FeNiGaAl in F-43m, no. 216 | r²SCAN | formation energy per atom -0.3 eV per atom
K3Na3CdCl8 in R-3m, no. 166 | r2SCAN+rVV10 | formation energy per atom -2.1 eV per atom
AuSc3N2 in P6_3/mmc, no. 194 | r²SCAN | formation energy per atom -1.6 eV per atom
LiGaSe2 in Pna21 | r²SCAN | formation energy per atom -1.1 eV per atom
BaCuAs2 in Fmm2 | r²SCAN | formation energy per atom -0.7 eV per atom
HoNiGe3 in Cmmm, no. 65 | r²SCAN | formation energy per atom -0.6 eV per atom
C18H16O4 in P21 | r2SCAN+rVV10 | formation energy per atom -0.2 eV per atom
Y2Sc3Pt4 in P21/c | r²SCAN | formation energy per atom -1.3 eV per atom